Calculated properties

compound, case, method, relative weight of the specified vibration in the band [%]
"SiO2(101) (α-cristobalite, 4.9 single silanols/nm²)", "band of the bend of OH bonded to Si (mixed with the Si-O stretch of OH bonded to Si; motion of the slab's own bonds; 3 modes per cell) at the reacting site before the step O-H* + Si(nPr)(OMe)3 → O-Si(OMe)3* + C3H8, 1.6 nm² cell", r2SCAN+rVV10, 62